Relaxed structures from a DFT study of Pt on Ge's site at the 90° Shockley partial in Ge (Fd-3m)

They can include metastable forms and reference structures, such as a clean host or a free molecule. Learned potentials proposed many of the starting structures, and made any amorphous part.

The defect in the dipole's cell (Ge575Pt, charge -2), relaxed in r2SCAN:
576
Lattice="19.6666 -19.7399 -0.006 21.9507 19.7399 -0.0039 0 0 16.0607" pbc="T T T"
Ge 17.176 -13.563 0.04
Ge 24.102 -13.56 0.033
Ge 19.489 -12.74 0.03
Ge 26.371 -12.693 0.025
Ge 12.453 -10.281 0.028
Ge 14.792 -9.447 -0.003
Ge 7.799 -6.941 0.044
Ge 10.131 -6.033 0.041
Ge 32.067 6.056 0.047
Ge 34.403 6.953 0.041
Ge 27.416 9.458 -0.007
Ge 29.754 10.294 0.024
Ge 15.812 12.734 0.002
Ge 22.707 12.748 0.026
Ge 18.088 13.578 0.026
Ge 25.019 13.57 0.035
Ge 21.93 -16.855 0.083
Ge 17.273 -16.025 0.075
Ge 10.121 -3.511 0.055
Ge 33.155 -2.988 0.085
Ge 5.272 -2.865 0.092
Ge 39.567 -0.413 0.141
Ge 36.912 2.877 0.086
Ge 9.036 3.02 0.104
Ge 32.071 3.535 0.075
Ge 4.534 3.728 0.087
Ge 17.978 16.032 0.071
Ge 24.916 16.031 0.072
Ge 20.252 16.87 0.075
Ge 4.925 -0.405 0.227
Ge 2.571 0.423 0.166
Ge 37.183 0.408 0.186
Ge 9.495 0.638 0.496
Ge 32.689 -0.617 0.569
Ge 11.853 0.654 1.532
Ge 30.331 -0.654 1.555
Ge 16.461 -0.409 1.791
Ge 18.822 0.415 1.848
Ge 25.754 0.422 1.798
Ge 29.775 -10.231 1.941
Ge 32.086 -7.096 1.94
Ge 25.226 -6.993 1.947
Ge 20.662 -6.161 1.95
Ge 27.526 -6.19 1.926
Ge 27.585 -3.752 1.892
Ge 20.773 -3.698 1.914
Ge 13.731 -3.625 1.906
Ge 29.894 -3.041 1.878
Ge 16.135 -2.859 1.903
Ge 23.105 -2.858 1.904
Ge 23.4 -0.405 1.852
Ge 19.106 2.869 1.9
Ge 26.076 2.872 1.908
Ge 12.308 3.038 1.869
Ge 28.476 3.643 1.915
Ge 21.44 3.709 1.91
Ge 14.62 3.754 1.887
Ge 14.679 6.194 1.923
Ge 21.547 6.171 1.945
Ge 16.977 7.008 1.94
Ge 10.122 7.095 1.941
Ge 12.433 10.231 1.948
Ge 20.657 -13.564 2.043
Ge 15.991 -12.745 2.043
Ge 22.951 -12.734 2.035
Ge 15.968 -10.271 2.009
Ge 22.914 -10.279 1.994
Ge 18.298 -9.453 1.996
Ge 11.287 -9.418 2.037
Ge 25.205 -9.437 1.983
Ge 18.333 -6.987 1.958
Ge 11.302 -6.907 2.038
Ge 34.351 -6.233 2.028
Ge 13.663 -6.11 1.963
Ge 28.544 6.127 1.966
Ge 7.85 6.251 2.044
Ge 30.901 6.93 2.043
Ge 23.877 6.997 1.955
Ge 30.917 9.438 2.037
Ge 16.993 9.457 1.972
Ge 23.908 9.463 1.991
Ge 19.287 10.29 1.989
Ge 26.237 10.282 2.004
Ge 19.242 12.746 2.027
Ge 26.211 12.756 2.037
Ge 21.536 13.575 2.037
Ge 18.468 -16.849 2.088
Ge 20.761 -16.021 2.082
Ge 13.665 -13.584 2.059
Ge 6.585 -6.141 2.055
Ge 34.282 -3.799 2.079
Ge 6.508 -3.667 2.086
Ge 36.509 -2.88 2.094
Ge 8.826 -2.762 2.097
Ge 40.7 0.423 2.145
Ge 33.376 2.78 2.114
Ge 5.683 2.895 2.103
Ge 35.694 3.68 2.088
Ge 7.909 3.82 2.1
Ge 21.425 16.033 2.076
Ge 23.719 16.86 2.084
Ge 1.441 -0.417 2.158
Ge 36.144 -0.427 2.263
Ge 6.041 0.443 2.251
Ge 8.418 -0.318 2.438
Ge 33.768 0.34 2.492
Ge 12.942 -0.303 3.609
Ge 29.278 0.317 3.626
Ge 26.882 -0.415 3.777
Ge 15.341 0.426 3.78
Ge 28.631 -7.028 3.936
Ge 30.945 -6.323 3.935
Ge 30.946 -3.921 3.905
Ge 17.281 -3.695 3.918
Ge 24.22 -3.687 3.914
Ge 19.641 -2.87 3.917
Ge 26.538 -2.863 3.891
Ge 12.565 -2.755 3.906
Ge 19.936 -0.415 3.865
Ge 22.287 0.429 3.867
Ge 29.649 2.771 3.912
Ge 15.675 2.873 3.888
Ge 22.57 2.885 3.918
Ge 17.992 3.702 3.911
Ge 24.929 3.708 3.922
Ge 11.258 3.922 3.901
Ge 18.093 6.162 3.944
Ge 11.263 6.324 3.937
Ge 13.578 7.031 3.938
Ge 24.103 -13.559 4.047
Ge 19.494 -12.735 4.046
Ge 26.372 -12.692 4.04
Ge 12.453 -10.28 4.045
Ge 19.461 -10.273 4.008
Ge 26.338 -10.258 3.995
Ge 14.793 -9.446 4.013
Ge 21.773 -9.445 3.997
Ge 28.629 -9.447 3.951
Ge 14.824 -6.962 3.975
Ge 21.805 -6.985 3.961
Ge 17.177 -6.161 3.962
Ge 24.115 -6.147 3.951
Ge 25.032 6.175 3.961
Ge 20.405 6.996 3.957
Ge 27.384 6.978 3.976
Ge 13.579 9.449 3.956
Ge 20.432 9.457 3.992
Ge 27.413 9.462 4.01
Ge 15.867 10.269 3.991
Ge 22.744 10.285 4.003
Ge 29.751 10.3 4.043
Ge 15.831 12.703 4.034
Ge 22.707 12.748 4.038
Ge 18.099 13.571 4.044
Ge 25.019 13.57 4.048
Ge 21.93 -16.854 4.096
Ge 17.284 -16.019 4.092
Ge 17.182 -13.557 4.056
Ge 7.797 -6.937 4.061
Ge 10.13 -6.032 4.057
Ge 10.12 -3.51 4.07
Ge 33.165 -3.013 4.112
Ge 5.272 -2.865 4.103
Ge 36.928 2.881 4.108
Ge 9.035 3.019 4.119
Ge 32.089 3.53 4.087
Ge 4.534 3.728 4.1
Ge 32.074 6.053 4.06
Ge 34.407 6.956 4.06
Ge 17.996 16.024 4.094
Ge 24.916 16.031 4.084
Ge 20.267 16.866 4.097
Ge 4.923 -0.405 4.232
Ge 39.62 -0.411 4.178
Ge 2.57 0.423 4.168
Ge 37.268 0.42 4.24
Ge 9.492 0.637 4.512
Ge 32.72 -0.638 4.57
Ge 11.85 0.653 5.547
Ge 30.355 -0.654 5.552
Ge 16.462 -0.408 5.811
Ge 25.776 0.422 5.814
Ge 27.531 -6.184 5.94
Ge 20.777 -3.696 5.927
Ge 27.592 -3.744 5.905
Ge 13.73 -3.625 5.923
Ge 29.905 -3.038 5.893
Ge 16.134 -2.858 5.92
Ge 23.109 -2.855 5.917
Ge 23.414 -0.403 5.866
Ge 18.823 0.418 5.871
Ge 19.105 2.873 5.918
Ge 26.083 2.873 5.921
Ge 12.307 3.036 5.886
Ge 28.486 3.638 5.93
Ge 21.439 3.71 5.931
Ge 14.619 3.751 5.904
Ge 14.68 6.191 5.942
Ge 22.955 -12.73 6.05
Ge 15.971 -10.27 6.024
Ge 22.917 -10.274 6.009
Ge 29.775 -10.23 5.956
Ge 18.3 -9.451 6.011
Ge 25.209 -9.433 5.998
Ge 32.086 -7.09 5.953
Ge 18.335 -6.985 5.973
Ge 25.23 -6.988 5.962
Ge 20.665 -6.159 5.965
Ge 34.358 -6.246 6.044
Ge 13.663 -6.11 5.979
Ge 28.548 6.124 5.978
Ge 21.546 6.173 5.963
Ge 16.98 6.999 5.959
Ge 23.876 6.998 5.974
Ge 10.121 7.095 5.956
Ge 16.999 9.445 5.995
Ge 23.906 9.464 6.009
Ge 12.432 10.236 5.96
Ge 19.291 10.285 6.005
Ge 26.236 10.284 6.022
Ge 19.251 12.739 6.044
Ge 18.479 -16.845 6.106
Ge 20.768 -16.016 6.098
Ge 13.67 -13.585 6.075
Ge 20.662 -13.559 6.059
Ge 15.994 -12.743 6.059
Ge 11.287 -9.417 6.053
Ge 11.302 -6.906 6.054
Ge 6.582 -6.137 6.072
Ge 34.297 -3.816 6.102
Ge 6.504 -3.664 6.102
Ge 36.52 -2.887 6.108
Ge 8.823 -2.761 6.113
Ge 33.385 2.774 6.129
Ge 5.68 2.895 6.118
Ge 35.701 3.68 6.106
Ge 7.907 3.819 6.114
Ge 7.849 6.25 6.059
Ge 30.906 6.924 6.058
Ge 30.919 9.435 6.05
Ge 26.208 12.757 6.054
Ge 21.543 13.571 6.054
Ge 21.437 16.028 6.095
Ge 23.727 16.859 6.101
Ge 1.473 -0.416 6.176
Ge 40.754 0.432 6.167
Ge 36.169 -0.431 6.272
Ge 6.03 0.441 6.265
Ge 8.412 -0.318 6.454
Ge 33.794 0.334 6.492
Ge 12.938 -0.304 7.624
Ge 29.319 0.317 7.651
Ge 26.914 -0.415 7.791
Ge 15.336 0.425 7.795
Ge 30.948 -6.316 7.95
Ge 30.958 -3.914 7.923
Ge 17.285 -3.693 7.933
Ge 24.224 -3.684 7.926
Ge 19.647 -2.868 7.933
Ge 26.541 -2.859 7.904
Ge 12.563 -2.755 7.922
Ge 19.952 -0.413 7.883
Ge 22.311 0.427 7.889
Ge 29.665 2.774 7.926
Ge 15.674 2.872 7.905
Ge 22.578 2.884 7.935
Ge 17.991 3.701 7.929
Ge 24.94 3.703 7.941
Ge 11.256 3.923 7.916
Ge 19.464 -10.271 8.023
Ge 26.34 -10.257 8.01
Ge 14.794 -9.446 8.028
Ge 21.775 -9.443 8.013
Ge 28.63 -9.445 7.965
Ge 14.825 -6.961 7.99
Ge 21.808 -6.983 7.976
Ge 28.634 -7.026 7.951
Ge 17.179 -6.16 7.977
Ge 24.118 -6.144 7.966
Ge 18.093 6.16 7.965
Ge 25.035 6.171 7.977
Ge 11.262 6.326 7.952
Ge 13.576 7.036 7.953
Ge 20.404 6.997 7.975
Ge 27.389 6.971 7.993
Ge 13.576 9.456 7.972
Ge 20.433 9.458 8.011
Ge 27.415 9.458 8.025
Ge 15.867 10.268 8.007
Ge 22.744 10.286 8.021
Ge 21.931 -16.854 8.114
Ge 17.289 -16.016 8.108
Ge 17.187 -13.556 8.071
Ge 24.103 -13.559 8.064
Ge 19.497 -12.733 8.061
Ge 26.372 -12.691 8.055
Ge 12.455 -10.28 8.059
Ge 7.797 -6.937 8.074
Ge 10.13 -6.032 8.072
Ge 10.119 -3.51 8.086
Ge 33.183 -3.018 8.124
Ge 5.272 -2.864 8.123
Ge 36.937 2.879 8.124
Ge 9.033 3.02 8.134
Ge 32.105 3.521 8.111
Ge 4.535 3.728 8.117
Ge 32.079 6.046 8.074
Ge 34.409 6.954 8.075
Ge 29.752 10.299 8.055
Ge 15.833 12.701 8.054
Ge 22.707 12.748 8.059
Ge 18.103 13.564 8.056
Ge 25.019 13.571 8.067
Ge 18.004 16.013 8.108
Ge 24.917 16.033 8.104
Ge 20.271 16.864 8.108
Ge 39.648 -0.411 8.174
Ge 2.57 0.423 8.198
Ge 37.315 0.423 8.23
Ge 4.924 -0.404 8.258
Ge 9.49 0.638 8.526
Ge 32.795 -0.635 8.589
Ge 30.424 -0.654 9.573
Ge 11.848 0.653 9.563
Ge 16.461 -0.409 9.823
Ge 25.828 0.412 9.847
Ge 20.784 -3.695 9.943
Ge 27.594 -3.743 9.914
Ge 13.731 -3.625 9.937
Ge 29.901 -3.027 9.904
Ge 16.135 -2.859 9.934
Ge 23.12 -2.855 9.935
Ge 23.448 -0.405 9.889
Ge 18.822 0.417 9.881
Ge 19.106 2.87 9.933
Ge 26.1 2.868 9.941
Ge 12.306 3.036 9.9
Ge 21.44 3.71 9.944
Ge 14.618 3.753 9.919
Ge 15.971 -10.271 10.039
Ge 22.917 -10.276 10.025
Ge 29.775 -10.227 9.971
Ge 18.3 -9.451 10.026
Ge 25.208 -9.434 10.013
Ge 32.085 -7.077 9.973
Ge 18.337 -6.985 9.988
Ge 25.231 -6.989 9.977
Ge 20.668 -6.158 9.98
Ge 27.53 -6.182 9.953
Ge 13.664 -6.11 9.993
Ge 28.504 3.627 9.953
Ge 28.555 6.117 9.994
Ge 14.679 6.193 9.956
Ge 21.547 6.173 9.978
Ge 16.978 7.003 9.977
Ge 23.878 6.997 9.988
Ge 10.122 7.098 9.971
Ge 16.996 9.45 10.014
Ge 23.908 9.463 10.024
Ge 12.43 10.245 9.977
Ge 19.289 10.288 10.023
Ge 26.237 10.283 10.036
Ge 18.474 -16.85 10.124
Ge 20.765 -16.019 10.115
Ge 13.671 -13.594 10.088
Ge 20.66 -13.562 10.075
Ge 15.993 -12.745 10.073
Ge 22.953 -12.732 10.066
Ge 11.289 -9.416 10.066
Ge 11.303 -6.906 10.068
Ge 34.359 -6.234 10.061
Ge 6.584 -6.14 10.088
Ge 34.275 -3.804 10.142
Ge 6.506 -3.666 10.119
Ge 36.515 -2.898 10.108
Ge 8.824 -2.761 10.129
Ge 33.402 2.691 10.13
Ge 5.682 2.896 10.134
Ge 35.689 3.667 10.117
Ge 7.908 3.821 10.13
Ge 7.85 6.252 10.074
Ge 30.908 6.93 10.065
Ge 30.919 9.437 10.062
Ge 19.246 12.743 10.064
Ge 26.21 12.757 10.069
Ge 21.539 13.574 10.072
Ge 21.432 16.032 10.113
Ge 23.723 16.861 10.12
Ge 1.454 -0.415 10.203
Ge 36.225 -0.439 10.234
Ge 40.722 0.424 10.199
Ge 6.035 0.443 10.285
Ge 8.415 -0.318 10.471
Ge 33.881 0.23 10.569
Ge 12.94 -0.303 11.639
Ge 29.45 0.287 11.72
Ge 26.987 -0.436 11.824
Ge 15.338 0.425 11.809
Ge 30.95 -3.878 11.942
Ge 17.286 -3.694 11.947
Ge 24.232 -3.687 11.944
Ge 19.647 -2.869 11.946
Ge 26.557 -2.872 11.928
Ge 12.564 -2.755 11.937
Ge 19.946 -0.415 11.891
Ge 22.302 0.427 11.89
Ge 15.674 2.872 11.919
Ge 22.579 2.883 11.946
Ge 17.991 3.701 11.943
Ge 24.941 3.704 11.95
Ge 11.257 3.924 11.931
Ge 19.461 -10.275 12.038
Ge 26.339 -10.256 12.025
Ge 14.796 -9.444 12.042
Ge 21.773 -9.446 12.028
Ge 28.63 -9.439 11.979
Ge 14.826 -6.961 12.004
Ge 21.808 -6.985 11.991
Ge 28.634 -7.018 11.965
Ge 30.944 -6.287 11.964
Ge 17.18 -6.16 11.991
Ge 24.12 -6.147 11.982
Ge 29.691 2.761 11.95
Ge 18.093 6.161 11.979
Ge 25.037 6.172 11.99
Ge 11.262 6.327 11.967
Ge 13.576 7.036 11.967
Ge 20.404 6.998 11.99
Ge 27.39 6.972 12.003
Ge 13.575 9.456 11.984
Ge 20.432 9.458 12.026
Ge 27.416 9.457 12.039
Ge 15.863 10.275 12.027
Ge 22.744 10.286 12.036
Ge 21.93 -16.854 12.131
Ge 17.278 -16.025 12.124
Ge 17.179 -13.563 12.086
Ge 24.103 -13.559 12.079
Ge 19.491 -12.738 12.077
Ge 26.372 -12.69 12.07
Ge 12.457 -10.277 12.072
Ge 7.798 -6.94 12.09
Ge 10.131 -6.033 12.087
Ge 10.12 -3.511 12.101
Ge 5.272 -2.865 12.138
Ge 33.12 -2.827 12.076
Ge 36.922 2.868 12.133
Ge 9.034 3.02 12.149
Ge 32.114 3.534 12.083
Ge 4.534 3.728 12.133
Ge 32.085 6.052 12.072
Ge 34.41 6.961 12.082
Ge 29.754 10.296 12.07
Ge 15.823 12.712 12.072
Ge 22.707 12.749 12.073
Ge 18.094 13.573 12.077
Ge 25.019 13.571 12.082
Ge 17.989 16.025 12.12
Ge 24.916 16.032 12.12
Ge 20.261 16.867 12.129
Ge 39.604 -0.412 12.22
Ge 2.569 0.423 12.215
Ge 4.923 -0.404 12.273
Ge 37.243 0.402 12.271
Pt 32.556 -0.483 12.49
Ge 9.492 0.638 12.543
Ge 11.85 0.654 13.578
Ge 30.455 -0.68 13.747
Ge 16.461 -0.409 13.837
Ge 25.8 0.411 13.826
Ge 27.584 -3.769 13.947
Ge 29.877 -3.042 13.949
Ge 16.135 -2.858 13.948
Ge 23.116 -2.858 13.946
Ge 23.428 -0.407 13.886
Ge 18.822 0.416 13.893
Ge 19.106 2.87 13.946
Ge 26.095 2.865 13.948
Ge 12.307 3.037 13.915
Ge 14.619 3.753 13.933
Ge 22.913 -10.281 14.04
Ge 29.774 -10.226 13.984
Ge 18.298 -9.454 14.041
Ge 25.203 -9.442 14.029
Ge 32.075 -7.08 13.976
Ge 18.334 -6.987 14.003
Ge 25.224 -7 13.994
Ge 20.665 -6.161 13.994
Ge 27.521 -6.2 13.973
Ge 13.664 -6.11 14.008
Ge 20.78 -3.698 13.956
Ge 13.731 -3.625 13.952
Ge 28.497 3.633 13.953
Ge 21.44 3.709 13.956
Ge 28.553 6.12 14.006
Ge 14.679 6.193 13.97
Ge 21.547 6.172 13.992
Ge 16.978 7.003 13.992
Ge 23.878 6.998 14.001
Ge 10.121 7.099 13.986
Ge 16.995 9.45 14.028
Ge 23.908 9.464 14.038
Ge 12.429 10.244 13.988
Ge 19.287 10.29 14.038
Ge 26.238 10.282 14.05
Ge 18.471 -16.849 14.138
Ge 20.762 -16.02 14.131
Ge 13.66 -13.591 14.099
Ge 20.657 -13.564 14.089
Ge 15.987 -12.749 14.088
Ge 22.951 -12.735 14.081
Ge 15.968 -10.274 14.054
Ge 11.288 -9.418 14.081
Ge 11.303 -6.908 14.084
Ge 34.326 -6.186 14.053
Ge 6.584 -6.14 14.102
Ge 6.507 -3.666 14.133
Ge 34.238 -3.732 14.071
Ge 36.49 -2.88 14.124
Ge 8.825 -2.761 14.144
Ge 5.682 2.896 14.15
Ge 35.684 3.669 14.127
Ge 7.908 3.821 14.146
Ge 7.85 6.252 14.089
Ge 30.911 6.92 14.075
Ge 30.921 9.431 14.078
Ge 19.244 12.746 14.077
Ge 26.21 12.756 14.083
Ge 21.538 13.573 14.086
Ge 21.428 16.03 14.127
Ge 23.721 16.859 14.135
Ge 1.455 -0.417 14.219
Ge 40.724 0.427 14.212
Ge 33.343 2.797 14.15
Ge 36.025 -0.444 14.258
Ge 6.036 0.443 14.3
Ge 8.416 -0.318 14.486
Ge 33.577 0.339 14.472
Ge 12.94 -0.304 15.653
Ge 29.247 0.312 15.69
Ge 26.868 -0.425 15.837
Ge 15.338 0.425 15.823
Ge 26.531 -2.873 15.939
Ge 19.944 -0.416 15.904
Ge 22.3 0.426 15.901
Ge 15.674 2.872 15.933
Ge 11.258 3.925 15.947
Ge 26.338 -10.26 16.041
Ge 21.77 -9.449 16.043
Ge 28.628 -9.448 15.998
Ge 14.824 -6.962 16.02
Ge 21.802 -6.988 16.007
Ge 28.631 -7.03 15.984
Ge 30.947 -6.328 15.987
Ge 17.178 -6.162 16.006
Ge 24.112 -6.151 15.996
Ge 30.945 -3.93 15.957
Ge 17.284 -3.694 15.961
Ge 24.215 -3.692 15.962
Ge 19.646 -2.871 15.96
Ge 12.564 -2.755 15.951
Ge 29.637 2.765 15.968
Ge 22.576 2.883 15.959
Ge 17.992 3.7 15.957
Ge 24.937 3.704 15.959
Ge 18.094 6.159 15.993
Ge 25.036 6.172 16.003
Ge 11.262 6.328 15.982
Ge 13.577 7.037 15.981
Ge 20.404 6.997 16.003
Ge 27.389 6.973 16.017
Ge 13.574 9.458 15.997
Ge 20.432 9.458 16.039
Ge 15.857 10.291 16.029
Ge 19.458 -10.277 16.054
Ge 22.744 10.286 16.05
